Calculated properties

According to r²SCAN, monoclinic BiAuO2 (space group P21/m, no. 11) has an E_form of -0.82 eV atom⁻¹.